Formula	Space group	System	Functional	Remark	Smallest-magnitude principal value of the ²⁹Si hyperfine tensor [MHz]	Intermediate-magnitude principal value of the ²⁹Si hyperfine tensor [MHz]	²⁹Si A-tensor eigenvalue of greatest magnitude [MHz]
4H-SiC	P63mc	Be on C's site, 4H polytype, charge +1, spin 3/2, on the quasi-cubic site of C, about C3v symmetry, nucleus: Si with 4 C at 1.87 to 1.90 Å, 4.76 Å from the atom with the most spin, mean of 3 alike	HSE06	this charge is never the stable one; the isotropic part lacks core polarization	-3.77	-3.88	-7.19